Calculated properties

DFT (LDA) run on RhNaF6 in R-3, no. 148 (remark: doubtful: it includes the strain energy of another functional's geometry) finished: E_f = -2.0 eV/atom